DFT results

| formula | space group | system | method | remark | result |
|---|---|---|---|---|---|
| MgFeSiO4 olivine | - | - | r2SCAN+U | - | mean atomic volume 10.7 Å³/atom |
| Rb3BiSe3 | #198 | - | r2SCANh | - | mean atomic volume 38.2 Å³/atom |
| La3Pd4P4 | #71 | - | r²SCAN | - | mean atomic volume 19.6 Å³/atom |
| CaHf2N3 | #164 | - | r²SCAN | - | E_form -1.86 eV atom⁻¹ |
| Sc11Nb3O24 | #1 | Ge-on-Sc substitution | r2SCAN, against HSE06's band edges | - | donor level below the CBM 1.05 eV; energy of the defect's acceptor level (E_VBM = 0) 3.75 eV; depth ΔE of the deepest defect level from the closer of Ec and Ev 1.05 eV |
| Zr3Al3C5 | P63/mmc | - | r²SCAN | - | elongation of the Wulff polyhedron 1; equilibrium morphology flatness 1.12; surface area fraction of the dominant form on the equilibrium crystal shape 54 %; average surface energy γ_avg of the Wulff particle 2.101 J/m2; ΔEf (5 nm particle) -0.470 eV atom⁻¹ |
| La5GaSn2 | I4/mcm | - | r²SCAN | - | compression modulus 43 GPa |
| Y7Al24CrO48 | #5 | - | HSEsol | the magnetic order is undecided | site magnetic moment (max.) 2.49 μ_B; magnetisation μ0M 0.04 T |
| Zr3GeSi | #65 | (001)-oriented surface | r²SCAN | - | Ead (intact H2O, r2SCAN) -0.97 eV |
| Sc5MgIn3 | #193 | - | r²SCAN | - | theoretical density 4.81 g cm⁻³; formation energy with respect to competing phases -14 meV/atom; cohesion energy 3.69 eV atom⁻¹; DOS at the Fermi level 0.49 per eV per atom |
| Sr2Bi2S5 | #164 | neutral missing S atom, S-rich | r²SCAN | - | energy of formation 1.97 eV |
| Ti4GeSi7 | #2 | - | r²SCAN | - | E_form -0.52 eV atom⁻¹ |